First-principles data

Within r²SCAN with semicore states, an O atom (bonded to 1 In and 2 Ga at 1.86 to 2.19 Å) in amorphous In-Ga-Zn oxide (In:Ga:Zn = 1:2:1) (defect-free, quenched sample 8) (remark: such values missed their lab check; a learned potential made the glass) is found to have a ¹⁷O quadrupole coupling constant (C_Q) of 5.26 MHz.
Within LAK on r²SCAN geometries, an O atom (bonded to 3 In and 1 Ga at 1.90 to 2.31 Å) in amorphous In-Ga oxide (In:Ga = 2:1) (defect-free, quenched sample 5) (remark: such values missed their lab check; a learned potential made the glass) is found to have a ¹⁷O quadrupole coupling constant (C_Q) of -2.30 MHz.
An O atom (bonded to 2 In and 2 Zn; 3.80 Å from the defect) at interstitial H (charge -1; as H on metal; nearest metals In at 1.8 Å, In at 1.9 Å, Zn at 2.9 Å, In at 3.0 Å and In at 3.2 Å) in amorphous oxide of In and Zn in the atomic ratio 2:1 was studied in HSE06 on r²SCAN geometries (remark: such values missed their lab check; a learned potential made the glass; usually not the lowest form at this charge), where its ¹⁷O quadrupole coupling constant (C_Q) equals -2.50 MHz.
An O atom (bonded to 3 Ga; 3.56 Å from the defect) at an O vacancy (charge +2; the missing O was bonded to 3 Ga; nearest metals Ga at 1.8 Å, Ga at 1.9 Å, Ga at 2.6 Å, Ga at 3.2 Å and Ga at 3.3 Å) in amorphous oxide of Ga and Zn in the atomic ratio 5:1 was studied in r²SCAN (remark: such values missed their lab check; a learned potential made the glass; includes a lasting rearrangement of the glass), where its ¹⁷O quadrupole coupling constant (C_Q) equals 5.76 MHz and its quadrupolar asymmetry equals 0.23.
An O atom (bonded to 3 Ga at 1.85 to 1.91 Å) in Ga2O3 with an amorphous structure (quenched structure 8, no defects) was studied in r²SCAN with semicore states (remark: such values missed their lab check; a learned potential made the glass), where its ¹⁷O quadrupole coupling constant (C_Q) equals 4.77 MHz.
An O atom (bonded to 2 Ga and 1 Zn; 3.23 Å from the defect) at an O vacancy holding one H (charge -1; as H on metal; the missing O was bonded to 2 Ga and 1 Zn; nearest metals Ga at 1.9 Å, Zn at 2.1 Å, Ga at 2.6 Å, Zn at 3.0 Å and Zn at 3.1 Å) in amorphous oxide of Ga and Zn in the atomic ratio 1:1 was studied in r²SCAN (remark: such values missed their lab check; a learned potential made the glass; metals trap two of the electrons), where its ¹⁷O quadrupole coupling constant (C_Q) equals 4.57 MHz and its quadrupolar asymmetry equals 0.59.
An O atom (bonded to 1 Ga and 3 Zn; 3.05 Å from the defect) at interstitial H (charge +1; as a hydroxyl; nearest metals Ga at 2.3 Å, Zn at 2.6 Å, Zn at 2.6 Å, Ga at 3.0 Å and Zn at 3.3 Å) in amorphous Ga-Zn oxide (Ga:Zn = 2:1) was studied in r²SCAN (remark: such values missed their lab check; a learned potential made the glass), where its ¹⁷O quadrupole coupling constant (C_Q) equals -1.18 MHz and its quadrupolar asymmetry equals 0.89.
An O atom (bonded to 2 In and 1 Ga; 2.90 Å from the defect) at an O vacancy (charge 0; the missing O was bonded to 2 In and 2 Ga; nearest metals In at 2.0 Å, Ga at 2.0 Å, Ga at 2.4 Å, In at 2.9 Å and In at 3.4 Å) in amorphous oxide of In and Ga in the atomic ratio 1:1 was studied in r²SCAN (remark: such values missed their lab check; a learned potential made the glass; the sign means little, as η is near 1), where its ¹⁷O quadrupole coupling constant (C_Q) equals 5.24 MHz and its quadrupolar asymmetry equals 0.90.
Within LAK on r²SCAN geometries, an O atom (bonded to 3 In and 1 Zn at 2.01 to 2.24 Å) in amorphous In-Zn oxide (In:Zn = 5:1) (defect-free, quenched sample 4) (remark: such values missed their lab check; a learned potential made the glass) is found to have a ¹⁷O quadrupole coupling constant (C_Q) of 2.45 MHz.
Within HSE06 on r²SCAN geometries, an O atom (bonded to 1 In and 2 Ga; 2.52 Å from the defect) at an O vacancy holding one H (charge -1; as H on metal; the missing O was bonded to 1 In and 3 Ga; nearest metals Ga at 1.4 Å, Ga at 2.0 Å, Ga at 2.3 Å, In at 3.1 Å and Ga at 3.3 Å) in amorphous In-Ga oxide (In:Ga = 1:2) (remark: such values missed their lab check; a learned potential made the glass; metals trap two of the electrons, and in HSE06 such forms are almost never as stable as charge +1) is found to have a ¹⁷O quadrupole coupling constant (C_Q) of 5.07 MHz.
An O atom (bonded to 1 In, 1 Ga and 2 Zn; 2.89 Å from the defect) at an O vacancy (charge +2; the missing O was bonded to 2 In and 2 Zn; nearest metals Zn at 2.2 Å, In at 2.2 Å, Zn at 2.6 Å, In at 2.6 Å and Ga at 3.3 Å) in a-InGaZnO (In:Ga:Zn = 5:1:6) was studied in HSE06 on r²SCAN geometries (remark: such values missed their lab check; a learned potential made the glass), where its ¹⁷O quadrupole coupling constant (C_Q) equals -3.43 MHz.
Within LAK on r²SCAN geometries, an O atom (bonded to 4 Zn at 1.90 to 2.01 Å) in amorphous oxide of Ga and Zn in the atomic ratio 1:2 (quenched structure 5, no defects) (remark: such values missed their lab check; a learned potential made the glass) is found to have a ¹⁷O quadrupole coupling constant (C_Q) of -1.13 MHz.